Substitutional indium on the thallium site in potassium thallium selenide (KTlSe2) (No. 140) (1/8 substitution) was studied in AM05, where its calculated largest spacing between adjacent energy levels near the Fermi level equals 1.078 eV and its calculated ε(lowest unoccupied) − ε(highest occupied) equals 1.078 eV. Li2H2Zn2C2SeO7 (No. 8) (closely spaced dopants) was studied in r2SCAN meta-GGA, where its calculated largest spacing between adjacent energy levels near the Fermi level equals 2.401 eV and its calculated ε(lowest unoccupied) − ε(highest occupied) equals 2.401 eV. Within HSE06 hybrid DFT, Al3NP2 (No. 115) is found to have a calculated largest spacing between adjacent energy levels near the Fermi level of 1.116 eV and a calculated ε(lowest unoccupied) − ε(highest occupied) of 1.116 eV. N substituting for O (next to 3 Nb) in TaNbO5 (P21/m) (10% N) was studied in DFT-LDA, where its calculated largest spacing between adjacent energy levels near the Fermi level equals 1.068 eV and its calculated ε(lowest unoccupied) − ε(highest occupied) equals 0.000 eV.